compound  case  functional  result
w-AlN  defect pair of an Y-for-Al substitution and a Zn-for-Al substitution, charge +1, spin 1, about C1 symmetry, nucleus: Al with 4 N at 1.85 to 1.88 Å, 1.87 Å from the atom with the most spin  r2SCAN on HSE06 geometries  ²⁷Al CQ -4.61 MHz; Voronoi spin population of the atom -0.005 electrons
α-Al2O3  Mo-for-Al substitution, charge 0, spin 3/2, about C3 symmetry, nucleus: Al with 6 O at 1.84 to 1.97 Å, 2.84 Å from the atom with the most spin, mean of 3 alike  HSE06  ²⁷Al CQ -1.91 MHz; asymmetry of the EFG tensor 0.52; Voronoi spin population of the atom 0.004 electrons; s-orbital spin population in the atom's PAW sphere 0.001 electrons; net p-electron spin within the atom's projector augmented-wave sphere -0.001 electrons; d contribution to the site's PAW-sphere spin magnetisation 0.001 electrons